[r2SCAN+rVV10] Hf₀.₅Zr₀.₅O₂ in the tetragonal P42/nmc structure with Dy replacing 6.25% of the cations, charge-balanced by vacancies on 1.56% of the O sites, zero stress, one Hf₁₅Zr₁₅Dy₂O₆₃ special quasirandom structure (SQS): ECN of Dy = 7.7, average bond length lav of Dy = 2.324 Å, ECN of Hf = 6.6, average bond length lav of Hf = 2.138 Å, ECN of Zr = 6.9, average bond length lav of Zr = 2.162 Å
[r2SCAN+rVV10] ZrO₂ in the tetragonal P42/nmc structure with Dy replacing 6.25% of the cations, charge-balanced by vacancies on 1.56% of the O sites, zero stress, one Zr₃₀Dy₂O₆₃ special quasirandom structure (SQS): ECN of Dy = 7.7, average bond length lav of Dy = 2.325 Å, ECN of Zr = 6.8, average bond length lav of Zr = 2.158 Å, ECN of O = 3.4, average bond length lav of O = 2.167 Å
[r2SCAN+rVV10] dysprosium-doped Hf₀.₅Zr₀.₅O₂, monoclinic P21/c polymorph, 18.8% cation-site substitution, 4.69% of O sites vacant as compensation, zero stress, one Hf₁₃Zr₁₃Dy₆O₆₁ special quasirandom structure (SQS): ECN of Dy = 6.6, average bond length lav of Dy = 2.289 Å, ECN of Hf = 6.6, average bond length lav of Hf = 2.126 Å, ECN of Zr = 6.2, average bond length lav of Zr = 2.122 Å